formula, space group, case, functional, result
GdLu3O6, R3, temperature: 300, Boltzmann equation in r2SCAN, "mean width of the phonons, as a share of their frequency, at 300 K by the Boltzmann equation in r2SCAN 1.92 %; share of the lattice thermal conductivity that is tunnelling between modes at 300 K by the Boltzmann equation in r2SCAN 2.58 %"
Mn3Al4Ge2, No. 5, (13-1) surface plane, DFT (r2SCAN), surface energy 1.07 J/m²
Sc4In4N, P4/mmm, -, "phonons alone in r2SCAN, at 300 K", mean free path of electrons at 300 K in r2SCAN 12.8 nm
Li2Ta2TeO9, No. 161, -, hybrid DFT (HSE06), volume 10.3 Å³ per atom
K2Ni3TeO8, No. 14, -, r2SCAN+U, formation energy -1.37 eV per atom
LaNb3S6, P6322, "temperature: 900, carriers: holes, doping: 19", DFT (r2SCAN), mobility of holes at 900 K by AMSET along the second-best axis 17 cm²/(V s); share of polar phonons in the pure crystal's scattering of holes at 900 K 97 %; rate at which polar phonons scatter holes in the pure crystal at 900 K 147.2 per ps; mobility with 10¹⁹ holes per cm³ at 900 K by AMSET 11 cm²/(V s); conductivity with 10¹⁹ holes per cm³ at 900 K by AMSET 18 S/cm; peak power factor with holes at 900 K by AMSET along the best axis 26.1 μW/(cm K²)
Si4BC4P, No. 160, "temperature: 300, grain: 20", r2SCAN+rVV10, lattice thermal conductivity in its best direction at 300 K by the Boltzmann equation in r2SCAN 399.34 W/(m K); mean lattice thermal conductivity with one isotope of each element at 300 K by the Boltzmann equation in r2SCAN 414.94 W/(m K); share of the heat-carrying phonons' scattering that is by four-phonon collisions at 300 K by the Boltzmann equation in r2SCAN 1.3 %; free path beyond which half of the heat is carried at 300 K by the Boltzmann equation in r2SCAN 486.8 nm; lattice thermal conductivity along a at 300 K by the Boltzmann equation in r2SCAN 399.34 W/(m K); lattice thermal conductivity along b at 300 K by the Boltzmann equation in r2SCAN 399.34 W/(m K)
ScAl3Se6, No. 177, -, "a learned potential, Reuss's bound at 300 K, on a structure that the potential relaxed and DFT didn't", Reuss bulk modulus at 300 K by a learned potential 14.5 GPa
SrTcO3, No. 74, -, DFT (r2SCAN), theoretical band gap 1.38 eV
lead lutetium tantalate, No. 146, -, hybrid DFT (HSE06), magnetic moment 0.00 μB per atom
ZnTaNbO6, Pbcn, -, hybrid DFT (HSE06), theoretical least direct gap 4.60 eV; theoretical band gap with spin-orbit coupling 4.55 eV; density 7.08 g/cm³; energy above competing phases 11 meV/atom
Mg2Mn2Al4Mo3O16, No. 186, -, hybrid DFT (HSE06), theoretical band gap 1.96 eV